Computed values

1. HfWB2 (Amm2): DFT (r2SCAN) formation enthalpy -0.7 eV/atom
2. Co₄Pt₅Cd (P4/mmm): PET-OMat-S (machine-learned potential) cell volume per atom 14 Å³ per atom
3. PbIn₂Te₄ (I422), in the unit cell of BaIn₂Te₄: hybrid DFT (HSE06) computed smallest direct gap 1.416 eV, mh* (harmonic average over directions) 0.363 m0
4. Zr2Pt2Se7Te (P3m1): rMS-RPBEl (remark: doubtful: it includes the strain energy of another functional's geometry) formation enthalpy -0.8 eV/atom
5. tetragonal perovskite barium titanate: SCAN optical transition energy (median) 7.023 eV
6. Fe2CoPt2Ni3 (Pmmm), at 16 GPa: DFT (r2SCAN) mean density of states in a window of roughly ±0.2 eV centred on EF 0.423 states/eV per atom, spin polarisation of the electronic states near the Fermi level -29.09 %, largest local magnetic moment (spin contribution) 3.178 μ_B
7. rosiaite-type NiSb2O6 (P-31m): DFT (r2SCAN) B0 151 GPa
8. Ba2UCuO6 (I4/mmm): PBEsol+U net magnetic moment μ 0.1 μ_B/atom
9. Pb₂Zn₃S₅ (R3m), 1.5 GPa: optB88-vdW cell volume per atom 25 Å³ per atom
10. WPd₇ (I4/mmm), 1.5 GPa: PET-MAD-S 1.6 (machine-learned potential) cell volume per atom 15 Å³ per atom
11. BaLaMnRuO₆ (I4̄): hybrid DFT (HSE06) (remark: doubtful) computed Eg 1.0 eV
12. Cd₃Zn₂STe₄ (Cm): DFT (r2SCAN) B0 47 GPa
13. HZO (HfZrO₄) (Pmmn): DFT (PBEsol) cell volume per atom 11 Å³ per atom
14. Hf4BN3 (Pm-3m): AM05 B0 258 GPa
15. Ga₄AlAsN₆ (R3): DFT (PBEsol) (remark: doubtful: the cell is unstable against strain in DFT) VRH shear modulus G 51.52 GPa, aggregate Young's modulus Y (VRH) 140.4 GPa, elastic modulus C11 251.6 GPa, elastic modulus C12 179.0 GPa, elastic modulus C13 95.19 GPa, elastic modulus C33 292.1 GPa
16. PtCo5Al6 (Cmmm), at 8 GPa: SOGGA mean density of states in a window of roughly ±0.4 eV centred on EF 0.499 states/eV per atom, spin polarisation of the electronic states near the Fermi level 18.38 %, largest local magnetic moment (spin contribution) 0.277 μ_B